DFT results

Within HISS, an O vacancy with added N near the interface of amorphous HfO2 on amorphous InGaZn4O7 (1.8 Å into the amorphous InGaZn4O7 from interface 1) (remark: one site in one model; includes a wider rearrangement of the stack; the same calculation in HSE06 missed its lab check) is found to have an Et − Ev (+4/+3), a-InGaZn4O7 of 2.16 eV. Within r2SCAN, an O2_i molecule in a-In-Ga-Zn-O at an In:Ga:Zn atomic ratio of 2:1:2 (adjacent to a void, where the charge 0 state is a triplet O2 molecule with one O bound to Zn (2.32 Å) and one bound to no metal) (remark: a learned potential made the glass; not checked against measurements, and a related check on crystals missed; one site in one model) is found to have a (0/-2) transition level below the conduction band of 0.43 eV. Within PBEsol ΔSCF on r2SCAN+rVV10 geometries, a Cl atom (in AlCl2H5HfN3; bonded to Al) of the adsorbed product of the step Hf-N-H* + AlCl3 → Hf-N-AlCl2* + HCl (earlier: HfCl4 binds at N-H and loses Cl as HCl, then NH3 replaces the grafted group's Cl with NH2, releasing HCl (three times)) on β-Si3N4 (0001) with surface densities of 6.0 nm⁻² for NH2 and 6.0 nm⁻² for NH (adsorbate coverage of 0.67 per nm²) (remark: its lab check passed, but had no case like this; the product may have lower forms) is found to have a Cl 2p3/2 core-level binding energy (CLBE, from the surface's pre-adsorption vacuum level, aligned to one measured peak) of 202.60 eV. a freestanding ZrO2 membrane with (111) faces and 5 cation layers, derived from the polar oIII polymorph (Pca2_1) (P ∥ c, 1 H2O(ads) per face and 1 H⁺ transferred (+ face → − face) per 46 Å² cell) was studied in r2SCAN+rVV10 (remark: not checked against measurements), where its average bond length d_avg in cation layer 1 counted from the face on the positive side of the polarization equals 2.149 Å, its average bond length d_avg in cation layer 2 counted from the face on the positive side of the polarization equals 2.147 Å, its average bond length d_avg in cation layer 3 counted from the face on the positive side of the polarization equals 2.148 Å, its average bond length d_avg in cation layer 4 counted from the face on the positive side of the polarization equals 2.146 Å and its average bond length d_avg in cation layer 5 counted from the face on the positive side of the polarization equals 2.137 Å. a freestanding HfO2 membrane with (011) faces and 8 cation layers, derived from the polar oIII polymorph (Pca2_1) (P ∥ c, 3 H2O(ads) per face, 37 Å² cell) was studied in r2SCAN+rVV10 (remark: this method missed its lab check; includes the effect of the field from its faces' net charge; rough, as the bare film leaves this phase), where its adsorption energy per H2O relative to the bare film (negative if favorable) equals -1.326 eV. Within PBE0-D3(BJ)//ωB97X-D3(BJ), the dipolar dissociation (DD) channel e⁻ + V(OH)3 → [OH]⁻ + [V(OH)2]⁺ + e⁻ (gas phase) (remark: not checked against measurements) is found to have a thermochemical threshold Eth(0 K) of 9.85 eV. Within RPBE + a Boltzmann size-effect model, Ru2Al3 (I4/mmm, no. 139) (monocrystalline, zero surface specularity, mean over crystallographic orientations) (remark: not checked against measurements; its bulk resistivity comes from a calculation that missed its lab check) is found to have a line resistivity at 295 K (5 nm CD, aspect ratio 1) of 56.2 uOhm cm, a line resistivity at 295 K (10 nm CD, aspect ratio 1) of 35.0 uOhm cm, a line resistivity at 295 K (20 nm CD, aspect ratio 1) of 24.1 uOhm cm and a line resistivity at 295 K (50 nm CD, aspect ratio 1) of 17.4 uOhm cm. Within r2SCAN on HSE06 geometries, Ti on Si's site in Si2N2O (Cmc21) (charge -2, spin 1, about C1 symmetry, nucleus: O with 1 Si at 1.57 Å and 1 Ti at 1.91 Å, 1.91 Å from the atom with the most spin) (remark: this charge is never the stable one; the ground state is unsure) is found to have a quadrupolar coupling constant χ of oxygen-17 of -2.30 MHz and a N↑ − N↓ in the atom's Voronoi cell of 0.037 electrons. Within r2SCAN+rVV10, tetragonal P42/nmc Hf0.5Zr0.5O2 with Al substituting 6.25% of the cation sites and charge-compensating vacancies on 1.56% of the O sites (coherent with the (001) plane of the polar phase at 0% biaxial strain, in its own most stable orientation, one SQS supercell (Hf15Zr15Al2O63)) (remark: the tetragonal cell is distorted, and is tetragonal only on average; the atoms moved further after the cell was relaxed, which leaves some stress) is found to have an effective CN of O of 3.1 and a mean interatomic distance from O to its bonded neighbors of 2.103 Å. Within rev-vdW-DF2, the reaction MoCp2* + O* → Mo(Cp)* + cyclo[CH(O)CHCHCHCH]* on Mo(110) (remark: this method puts whole depositions too far uphill) is found to have a reaction energy relative to isolated adsorbed species, without coadsorbate interactions of 1.54 eV. The C_N–H_i center in c-BN (q = 0) was studied in r2SCAN (remark: such values missed their lab check), where its initial-state contribution to the N 1s XPS binding-energy shift from the pristine crystal, averaged over 2 atoms 2.2 Å from the defect centre equals 0.15 eV, its initial-state contribution to the N 1s XPS binding-energy shift from the pristine crystal, averaged over 2 atoms 2.3 Å from the defect centre equals 0.12 eV, its initial-state contribution to the N 1s XPS binding-energy shift from the pristine crystal, averaged over 2 atoms 2.9 Å from the defect centre equals -0.12 eV and its initial-state contribution to the N 1s XPS binding-energy shift from the pristine crystal, averaged over 2 atoms 3.0 Å from the defect centre equals -0.10 eV. cleavage of hydrogen from surface-bound SiHOH, with SiOH and H both staying adsorbed, on Mo3Si(110) terminated by silicon was studied in RPBE//rev-vdW-DF2 (remark: the top lies below the separated reactants or products), where its barrier height from the adsorbed reactant to the transition state equals 0.21 eV. Within RPBE//rev-vdW-DF2, an adlayer of atomic C on Co/Si-terminated CoSi(100) (1.17 nm² cell) (remark: not checked against measurements; the surface itself rearranges) is found to have an E_f per adsorbate at 0.9 nm⁻² (average, referenced to CH4(g) and H2(g)) of 3.09 eV, an E_f per adsorbate at 3.4 nm⁻² (average, referenced to CH4(g) and H2(g)) of 3.09 eV, an E_f per adsorbate at 5.1 nm⁻² (average, referenced to CH4(g) and H2(g)) of 2.96 eV, an E_f per adsorbate at 6.8 nm⁻² (average, referenced to CH4(g) and H2(g)) of 2.95 eV and an E_f per adsorbate at 8.5 nm⁻² (average, referenced to CH4(g) and H2(g)) of 3.01 eV. Within ωB97M-V/SMD//B3LYP-D4 with 12 explicit outer waters, the aqueous half-reaction [CrO2F2(H2O)] + H2O + 3 H⁺ + 3 e⁻ ⇌ [CrF2(OH)(H2O)3] (remark: the method's mean absolute error on like measurements is 0.19 V) is found to have a standard reduction potential E° versus the standard hydrogen electrode of 2.05 V. An O atom (neighbours Ga at 1.88 Å (which has 4 O), Zn at 1.94 Å (4 O), In at 2.09 Å (4 O), Zn at 2.44 Å (5 O); 3.27 Å from the defect) at interstitial H (charge -1; as H on metal; nearest metals In at 1.8 Å, In at 2.0 Å, Ga at 2.7 Å, Zn at 2.7 Å and Zn at 3.0 Å) in amorphous InGaZnO4 was studied in r2SCAN ΔSCF (remark: not checked against measurements; a learned potential made the glass; usually not the lowest form at this charge; includes a lasting rearrangement of the glass; without the cell's charged background, about 0.2 eV higher per unit of positive charge), where its O 1s core-level binding energy shift relative to the O average in the defect-free film equals 0.21 eV. Within LC-ωPBE + transition-state theory with a kT/h prefactor, a Ge dangling bond (backed by two Si and one Ge) near the interface of SiO2 on relaxed Si0.5Ge0.5(001) (0.5 Å into the Si0.5Ge0.5 from interface 2, total charge 0, reaction: Ge• + H2 → Ge-H + H) (remark: one path at one site in one model; the released atom ends up bonded, not free; the reactants have a lower arrangement; the same calculation in HSE06 missed its lab check) is found to have a common logarithm of the forward rate coefficient in s⁻¹, with zero-point correction, at 125 °C of 6.7 and a common logarithm of the forward rate coefficient in s⁻¹, with zero-point correction, at 400 °C of 9.5. the first transition state in the aqueous cleavage of the Si-N bond of Si(NH2)2(OH)-NHSiH3 (a cluster model of silicon nitride) by acetic acid (3 further explicit waters, etchant at 1 mol/L, associative path; at this point: Si-O forms) was studied in ωB97M-V/SMD//B3LYP-D4, where its WBI of the Si–N bond to the leaving group equals 0.78, its IAO-derived charge of the silicon center equals 1.78 e, its partial charge on the leaving nitrogen from intrinsic atomic orbital analysis equals -1.19 e and its Wiberg bond index (WBI) for the incipient Si–O bond equals 0.19. the Si(OSiH3)(NH2)2-NHSiH3 + OH⁻ reaction in water (Si–N cleavage, silicon oxynitride cluster model) (explicit solvation by 3 further H2O, 1 mol dm⁻³ etchant, by an associative mechanism) was studied in LC-ωPBE-D3(BJ)/SMD//B3LYP-D4 (remark: this method missed its lab check; ωB97M-V's Si-N barriers are far below those from measured etch rates), where its overall free-energy barrier ΔG‡ (25 °C, largest climb from the reactants or any earlier minimum) equals 61.7 kJ mol⁻¹ and its log10 of the reaction rate per bond in 1/s from the Eyring equation at 25 °C with 1 M etchant equals 2.0. Within optB88-vdW//rev-vdW-DF2, the reaction Ru(dmbd)(CO)3* → Ru(CH3C(CH)C(CH2)CH3)(CO)3* + H* on Ru(0001) precovered with 7.5 H per nm² (1.59 nm² cell, dmbd: 2,3-dimethylbutadiene) (remark: the same calculation in rev-vdW-DF2 missed its lab check on clean surfaces' barriers; DFT didn't follow the whole path) is found to have an apparent activation barrier, referenced to the gas-phase reactant of -2.78 eV and a change in transition-state energy from the clean surface, with both energies relative to the gas of 0.44 eV. Within r2SCAN+rVV10//rev-vdW-DF2, the reaction SiBr4* → SiBr3* + Br* on Si-terminated hexagonal MoSi2(10-11) (remark: not checked against measurements; the surface itself rearranges) is found to have a reaction energy relative to isolated adsorbed species, without coadsorbate interactions of -1.24 eV. an O vacancy holding one H in amorphous In-Zn oxide (In:Zn = 1:5) (charge +1, with H bonded to In at 1.82 Å, In at 2.29 Å, and 2.79 Å from the nearest O) was studied in r2SCAN (remark: a learned potential made the glass; this method's wavenumbers just missed their lab check), where its wavenumber of the stiffest harmonic H mode equals 1365 cm⁻¹ and its H Bader charge equals -0.43 e. an α-In2Se3-type monolayer of Ga2S3 (at -2% biaxial strain, relaxed from a polar start, fourfold metal below and sixfold above) was studied in PBEsol (remark: not checked against measurements), where its valence band maximum with respect to the top-surface vacuum level equals -6.630 eV and its energy of the conduction band bottom with the top-side vacuum level set to zero equals -4.962 eV. Within PBEsol, O_i in a supercell of m-HfO2(001) between Ti3AlC(001) electrode slabs (embedded 4.1 Å in the electrode at interface 1, 7.5×10¹³ cm⁻²) (remark: one site in one model) is found to have an oxygen Bader charge of -1.61 e. the dissociation of FeH(CO) into Fe(CO) and H in the gas phase was studied in r2SCAN-D4//ωB97X-D3(BJ) (remark: not checked against measurements; a ground state's spin is unsure), where its 0 K bond dissociation energy equals 3.11 eV. Within scalar-relativistic r2SCAN, an isolated pair of neutral He and Ga atoms (lowest electronic state found) is found to have an energy gap between the two lowest electronic configurations found at 0.5 Å of 0.28 eV, an energy gap between the two lowest electronic configurations found at 0.6 Å of 0.19 eV, an energy gap between the two lowest electronic configurations found at 0.7 Å of 0.67 eV, an energy gap between the two lowest electronic configurations found at 2.2 Å of 0.80 eV, an energy gap between the two lowest electronic configurations found at 2.4 Å of 0.54 eV and an energy gap between the two lowest electronic configurations found at 2.6 Å of 0.36 eV. The P_Si–H_i center in β-SiC (ground-state configuration in each charge state) was studied in r2SCAN (remark: not checked against measurements), where its isotropic elastic dipole in charge state 0 (positive for lattice expansion) equals -0.3 eV. the Al vacancy on Al/Pt-terminated fluorite PtAl2(110) (ideal bulk termination) was studied in r2SCAN (remark: this method missed its lab check on pure metals' adatoms; this ideal face wouldn't be stable in equilibrium), where its migration barrier parallel to [-110] equals 0.86 eV, its diffusion activation energy parallel to [-110], including the defect formation energy, for the stoichiometric crystal at 300 °C equals 1.91 eV, its migration energy perpendicular to [-110] equals 0.78 eV and its activation energy for diffusion perpendicular to [-110] (formation + migration), stoichiometric crystal at 300 °C equals 1.83 eV. Er_Ga in β-Ga2O3 (C2/m, no. 12) (neutral defects on octahedrally coordinated Ga sites at 1×10²⁰ cm⁻³, orientation-averaged) was studied in HSE06 (partly with r2SCAN force constants) + T-matrix and Boltzmann transport (remark: the same calculation in r2SCAN missed its lab check), where its LTC at room temperature with the defect modelled solely by its mass difference ΔM equals 14.3 W m-1 K-1 and its lattice thermal conductivity κL at room temperature including only the force-constant perturbation of the defect equals 14.5 W m-1 K-1. the second transition state in the aqueous cleavage of the Si-O bond of SiF3-OGe(OH)3 (a cluster model of SiGe's oxide) by OH⁻ (3 further explicit waters, etchant at 1 mol/L, associative path; at this point: Si-O forms) was studied in B3LYP-D4/C-PCM, where its Si(central)–O(leaving) bond length equals 1.724 Å, its unsigned wavenumber of the imaginary mode equals 98 cm⁻¹, its silicon–oxygen separation along the forming bond equals 2.813 Å and its angle of the bond being formed to the leaving-group bond equals 84 deg. Within transition-state theory on rev-vdW-DF2//r2SCAN+rVV10, MoOCl4 adsorbed on amorphous SiO2 surface with an OH density of 4.1 nm⁻² (cell footprint 1.45 nm², gas pressure set to 10 Pa) (remark: not checked against measurements; one patch of a glass that a learned potential made; the slab has a lower form) is found to have a log10(equilibrium coverage) of the molecularly adsorbed species at 250 °C, as a fraction of sites and with reactions neglected of -6.7. an added Ge atom in a-Al2O3 (q = +1, EF = Eg/2 above the VBM, average of the lowest-energy sites of all cells) was studied in HSE06 on r2SCAN geometries (remark: not checked against measurements; a learned potential made the glass), where its solution energy relative to a free Ge atom equals -1.47 eV. Within r2SCAN, an O atom (bonded to 1 In, 1 Ga and 2 Zn; 3.25 Å from the defect) at interstitial H (charge +1; as a hydroxyl; nearest metals Ga at 2.4 Å, Zn at 2.5 Å, Zn at 2.8 Å, Zn at 2.9 Å and Zn at 2.9 Å) in amorphous 1:3:2 indium-gallium-zinc oxide (remark: not checked against measurements; a learned potential made the glass; without the cell's charged background, about 0.2 eV higher per unit of positive charge; with the core hole its sign may differ) is found to have an initial-state O 1s core-level binding energy shift relative to the O average in the defect-free film of 0.77 eV and a change in the atom's initial-state O 1s binding energy on introducing the defect of 0.13 eV.